Zn2SnO4 (P4122) with Ce on 3.12% of the Zn sites (7.7×10²⁰ cm⁻³), periodic array of neutral dopants, site beside 4 O, at the undoped r2SCAN lattice, no spin-orbit coupling by r2SCAN (remark: not checked against measurements; the relaxation didn't fully converge) -> share of the conduction band edge on Ce 0.6 %, spin splitting of the conduction band edge (minority minus majority) 0.004 eV